First-principles data

compound & space group & system & lab value & method & remark & result \\
\hline
Ti5TaRu6 & Cmmm, #65 & biaxial ε∥ = -2%, (100) plane & - & PET-OMat-S (machine-learned potential) & - & average volume per atom 14.5 Å3/atom \\
CaScMn2Ge2 & P-3m1, #164 & - & - & GGA-PBEsol & - & average volume per atom 18.4 Å3/atom \\
Pb2SrCaS4 & P2/m, #10 & - & - & HSE & - & average electron effective mass 0.28 m_e \\
Sr3CaO12 & C2 & - & - & vdW-DF2 & - & calculated band-gap energy 2.38 eV \\
cadmium gallium oxide & R3m, #160 & - & CdGa2O4 (Fd-3m): formation enthalpy -324.1 kcal/mol (298 K) & r²SCAN & - & formation enthalpy -1.83 eV per atom \\
MgTiHgGa & Pmmm & - & - & r²SCAN & - & average volume per atom 17.7 Å3/atom \\
Sc3CoAg2 & Cmmm, #65 & ε_biax = +2.4% in the (001) plane, all other strains zero & - & PET-OMat-S (machine-learned potential) & - & energy difference ΔE with respect to the unstrained lattice 11.66 meV/atom; half-trace of the in-plane stress tensor (compression negative) 3.961 GPa \\
SnBrI & Pnma, #62 & biaxial ε∥ = +1%, (001) plane & - & DD-PBE0 & - & calculated smallest direct gap 3.215 eV \\
H5NCl2 & Imm2 & +1.8% shear strain between [010] and [001] & - & r2SCAN+D3(BJ) & - & energy difference ΔE with respect to the unstrained lattice 0.045 meV/atom; shearing stress (τ) 0.054 GPa \\
Fe6GaCd & P4/mmm, #123 & - & - & LDA (VWN) & - & N(E) within ~0.2 eV of EF 0.743 states/eV per atom; spin polarization near EF -48.45 %; largest single-site spin moment (m_max) 2.524 Bohr magnetons \\
C3BrN & P21/m, #11 & - & - & r²SCAN & - & calculated band-gap energy 4.01 eV \\
HfTe & P63/mmc, #194 & - & - & RPA@PBEsol & doubtful: it includes the strain energy of another functional's geometry & formation enthalpy -0.64 eV per atom \\
Ir5Al & P4/mmm, #123 & - & - & GGA-PBEsol & - & ρ_calc 18.96 g/cm³; mean NN distance 2.644 Å; lattice parameter along the a axis 3.296 Å; lattice parameter c 7.963 Å; average Ir-site bond length (10 nearest neighbors) 2.676 Å \\
RuZrTaN2 & R3m, #160 & - & - & r²SCAN & - & formation enthalpy -0.87 eV per atom \\
chalcopyrite copper thiogallate & - & - & - & GGA-PBEsol & - & Hill shear modulus 38.01 GPa; aggregate Young's modulus Y (VRH) 99.61 GPa; elastic constant C11 118.3 GPa; elastic constant C12 71.37 GPa; elastic constant C13 72.10 GPa; elastic constant C33 119.4 GPa \\
Si3NbC2N2 & R3m, #160 & - & - & PET-OMat-S (machine-learned potential) & without LO-TO splitting & highest-frequency Γ mode without LO–TO splitting 711 cm^-1 \\